Simulation summary

the gas-phase silylation Ti(CH3CH(CH3)O)4 + Si2H6 → Ti(CH3CH(CH3)O)3(SiH3) + SiH3OCH(CH3)2 was studied in transition-state theory with Eckart tunneling on r²SCAN-D4//ωB97X-D3(BJ) (remark: not checked against measurements), where its common logarithm of the high-pressure limiting rate coefficient in cm³ molecule⁻¹ s⁻¹ at 100 °C equals -29.4, its common logarithm of the high-pressure limiting rate coefficient in cm³ molecule⁻¹ s⁻¹ at 200 °C equals -26.6, its common logarithm of the high-pressure limiting rate coefficient in cm³ molecule⁻¹ s⁻¹ at 300 °C equals -24.7 and its common logarithm of the high-pressure limiting rate coefficient in cm³ molecule⁻¹ s⁻¹ at 400 °C equals -23.4.
B solute at the Σ19(331)[1-10] STGB in fcc Cu (interstitial, 3.59 solute atoms per nm²) was studied in PBEsol + Landauer transport (remark: the same calculation in r2SCAN missed its lab check on pure metals' clean boundaries; may not be converged), where its RA_doped − RA_clean equals 0.038 fΩ m², its RA equals 0.290 fΩ m², its electron reflection coefficient R (mean) equals 25.2 % and its specific Landauer conductance (per unit area) equals 0.8664 ×10¹⁵ S/m².
Within r²SCAN+rVV10, NF3 on an otherwise clean Ta(110) surface (coverage 0.81 per nm², intact) (remark: at best metastable, as a reacted form is lower in r2SCAN+rVV10) is found to have a net QTAIM charge of the adsorbate of -0.20 e and a ΔWF on adsorption of -0.25 eV.
Within harmonic transition-state theory on optB88-vdW//rev-vdW-DF2, the decomposition of chemisorbed or physisorbed CH3CH2CH2CH3 to surface-bound CH3CH2CH2CH2 and H on Co/Si-terminated CoSi2(110) (remark: the same calculation in rev-vdW-DF2 missed its lab check on barriers) is found to have a log10 kf(200 °C) in s⁻¹ of 1.7, a log10 kf(300 °C) in s⁻¹ of 3.5, a log10 kf(400 °C) in s⁻¹ of 4.8, a log10 of the reverse reaction rate per site in s⁻¹ at unit coverages and 300 °C of 4.7 and a log10 of the probability of reaction per surface impingement from the gas at 300 °C of -7.7.
Within LAK on r²SCAN geometries, a Zn atom (with a share of the trapped electrons; neighbours O at 1.92, 2.04 and 2.14 Å; nearest metal Ga at 2.35 Å; 2.36 Å from the defect) at an O vacancy holding one H (charge -1; as H on metal; the missing O was bonded to 2 Ga and 1 Zn; nearest metals Ga at 1.8 Å, Ga at 1.8 Å, Zn at 2.4 Å, Zn at 3.0 Å and Zn at 3.3 Å) in non-crystalline Ga-Zn oxide of metal composition Ga:Zn = 1:1 (remark: such values missed their lab check; a learned potential made the glass; metals trap two of the electrons) is found to have a C_Q(⁶⁷Zn) of -22.3 MHz and an electric field gradient asymmetry parameter of 0.75.
Within LC-ωPBE-D3(BJ)/SMD//B3LYP-D4, aqueous-phase rupture of the Si-H bond of Si(OSiH3)2(SiH3)-H (Si native oxide cluster) by HF2⁻ accompanied by NH4⁺ (3 further explicit waters, etchant at 1 mol/L, its parts already together, associative path) (remark: this method missed its lab check) is found to have an activation free energy at 25 °C (largest rise from the reactants or any earlier minimum) of 66.4 kJ mol⁻¹ and a common logarithm of the transition-state theory (TST) rate per bond per second with 1 molar pre-associated etchant at 25 °C of 1.2.
Si2Cl6(a) → SiCl2SiCl3(a) + Cl(a) on Si-terminated t-MoSi2(112) predosed to a coverage of 12.1 F atoms/nm² (1.24 nm² cell) was studied in r²SCAN+rVV10//rev-vdW-DF2 (remark: the same calculation in rev-vdW-DF2 missed its lab check on clean surfaces' barriers; the surface itself rearranges; the layer rearranges into a higher form than its reference, and a lower one may exist; may include a further rebuilding of the surface), where its activation energy from the adsorbed reactant equals 4.92 eV and its transition-state energy relative to the gas-phase reactant equals 4.21 eV.
The band of the Hf-O stretch of OH bonded to Hf (mixed with the torsion of OH bonded to Hf; one mode per cell) at the reacting site before the step O-H* + GaEt3 → O-GaEt2* + C2H6 on OH-covered monoclinic HfO2(-111) (2.3 terminal OH nm⁻², 2.3 bridging OH nm⁻²) (1.3 nm² cell) was studied in DFT-PBEsol (remark: such values missed their lab check in r2SCAN+rVV10), where its harmonic wavenumber equals 508 cm⁻¹.